DFT results

amorphous Y64Lu36 oxide by r²SCAN with HSE06's shift (remark: a learned potential made the glass) => calculated Tauc gap 5.180 eV, refractive index at 633 nm 1.991
As₂₂Se₄₀Te₃₈ glass by r²SCAN with HSE06's shift (remark: a learned potential made the glass; this method failed a lab check: Tauc gap, between like materials) => calculated Tauc gap 0.942 eV
As₃₅Ge₃₀Se₃₅ glass by r²SCAN with HSE06's shift (remark: a learned potential made the glass; this method failed a lab check: Tauc gap, between like materials) => calculated Tauc gap 0.832 eV
As₃₀Sb₂₀Te₅₀ glass by r²SCAN with HSE06's shift (remark: a learned potential made the glass; this method failed a lab check: Tauc gap, between like materials) => calculated Tauc gap 0.589 eV